MACE-MPA-0 (machine-learned potential) gives In6GaAlN8 (space group #156) (+1.5% (0001) biaxial strain) a volume of 15.0 Å³ per atom.